Compound  Space group  Case  Method  Remark  Energy of substitution [eV]
Cr2GaC MAX phase  P63/mmc  Pb substituting for Ga, 1 in 8  LDA  doubtful: it includes the strain energy of another functional's geometry  3.3
cubic Nb3Sb2Te5  I-43m, No. 217  Bi_Te center (4-fold site), substitution level 1/20  r²SCAN+D3(BJ)-ATM  -  1.5
vysotskite (PdS)  P42/m  Ca substituting for Pd (site 3 of 3), 1 in 16  HSE06  -  -2.2
trigonal barium vanadium oxide (Ba5V5O14)  P-3m1, No. 164  Ta_V center (site 2 of 3), substitution level 1/5  r2SCAN  -  0.1